First-principles data

tetragonal ordered Sr0.5Ca0.5 [P4/mmm, no. 123], superlattice with a 1 + 1 repeat; DFT-HSE06; calculated band gap: 0.00 eV